Computed values

crystal	symmetry	method	result
Sr3PuN4	Fmm2	r²SCAN	formation energy -1.0 eV/atom
La3Mg3Zn8	Immm	r²SCAN	elastic constant (C44) 35.5 GPa; elastic constant (C55) 22.7 GPa; elastic constant (C66) 35.7 GPa